## MoSeTe, sheet
PBE results
remark: doubtful
E_vac − E_CBM: 3.50 eV

## SnSiS2Se2, sheet
r2SCAN results
remark: doubtful
E_vac − E_CBM: 5.74 eV

## TiS2, ultrathin sheet
r2SCAN results
E_vac − E_CBM: 5.79 eV

## HfPtSe2Te2, sheet
LDA results
remark: doubtful
E_vac − E_CBM: 4.79 eV

## SnSe, sheet
HSE06 results
E_vac − E_CBM: 3.18 eV

## BiSb3S6, sheet
PBE results
remark: doubtful: the cells may differ in a second way, such as a distortion that only some of them made, so their differences needn't come from the stated change
E_vac − E_CBM: 3.87 eV

## Si2AsP, ultrathin sheet, +2% biaxial strain in its plane
HSE06@PBE results
remark: doubtful
E_vac − E_CBM: 3.68 eV

## HfSSe, sheet, +1.6% biaxial strain in its plane
PW91 results
remark: doubtful
E_vac − E_CBM: 5.01 eV

## ScSbSe2Te, sheet
PBEsol results
E_vac − E_CBM: 5.11 eV

## In6Te3Se2S, ultrathin sheet
r2SCAN results
E_vac − E_CBM: 4.21 eV

## MoW3S2Se6, ultrathin sheet, -3% biaxial strain in its plane
HSE06@PBE results
remark: doubtful
E_vac − E_CBM: 3.16 eV

## SnPtS4, ultrathin sheet, +1% biaxial strain in its plane
HSE06 results
E_vac − E_CBM: 4.66 eV

## PbO, ultrathin sheet
r2SCAN results
E_vac − E_CBM: 1.83 eV

## GaSbSe2Te, sheet
HSE06@PBE results
remark: doubtful
E_vac − E_CBM: 5.04 eV

## SiV2MoO10, sheet, +1.5% uniaxial strain in its plane, at right angles to a shortest lattice vector
PBEsol results
E_vac − E_CBM: 6.33 eV

## WMoO6, ultrathin sheet
HSE06 results
remark: doubtful
E_vac − E_CBM: 7.35 eV

## Cd2PCl, ultrathin sheet
PBE+D3 results
remark: doubtful
E_vac − E_CBM: 4.37 eV

## ZnGeCl6, ultrathin sheet
PBEsol results
E_vac − E_CBM: 4.98 eV

## CdI2, ultrathin sheet
r2SCAN results
E_vac − E_CBM: 3.64 eV

## Ge2Bi3SbTe8, ultrathin sheet, -3% biaxial strain in its plane
PBEsol results
E_vac − E_CBM: 3.82 eV

## Sn2CO2, ultrathin sheet, +6% biaxial strain in its plane
PBE results
E_vac − E_CBM: 6.04 eV

## BiSb3Se3Te3, ultrathin sheet
PBEsol results
E_vac − E_CBM: 4.64 eV

## MoSSe, sheet, +1.6% uniaxial strain in its plane, at right angles to a shortest lattice vector, other dimensions held
LDA results
remark: doubtful
E_vac − E_CBM: 4.60 eV

## Hf4ZrSe10, ultrathin sheet, +4.8% biaxial strain in its plane
HSEsol results
E_vac − E_CBM: 4.79 eV